Simulation summary

According to r²SCAN+rVV10, zinc blende ZnS with Cd on 25% of the cation sites (stress-free, one quasi-random Zn36Cd12S48 cell) has an effective coordination number (ECN) of Zn of 4.0, an average bond length of Zn of 2.335 Å, an effective coordination number (ECN) of Cd of 4.0, an average bond length of Cd of 2.508 Å, an effective coordination number (ECN) of S of 3.9 and an average bond length of S of 2.366 Å.
At the r²SCAN+rVV10 level, Ga-doped wurtzite Zn0.67Mg0.33O with Ga on 4.17% of cation sites and charge-compensating vacancies on 2.08% of cation sites (unstressed, disorder represented by a single Zn29Mg16Ga2O48 quasirandom cell) shows an effective coordination number (ECN) of Zn of 4.0, an average bond length of Zn of 1.969 Å, an effective coordination number (ECN) of Mg of 4.0, an average bond length of Mg of 1.961 Å, an effective coordination number (ECN) of Ga of 4.0 and an average bond length of Ga of 1.862 Å.
According to r²SCAN+rVV10, rock salt ZnO with La on 12.5% of the cation sites and compensating vacancies on 6.25% of the cation sites (stress-free, one quasi-random Zn39La6O48 cell) has an effective coordination number (ECN) of Zn of 5.2, an average bond length of Zn of 2.099 Å, an effective coordination number (ECN) of La of 5.7, an average bond length of La of 2.399 Å, an effective coordination number (ECN) of O of 4.6 and an average bond length of O of 2.114 Å.
At the r²SCAN+rVV10 level, rock salt-type ZnO:Na,Ga (4.17% Na, 4.17% Ga, relative to all cations) (unstressed, disorder represented by a single Zn44Na2Ga2O48 quasirandom cell) shows an effective coordination number (ECN) of Zn of 5.9, an average bond length of Zn of 2.125 Å, an effective coordination number (ECN) of Ga of 6.0, an average bond length of Ga of 2.015 Å, an effective coordination number (ECN) of Na of 6.0 and an average bond length of Na of 2.254 Å.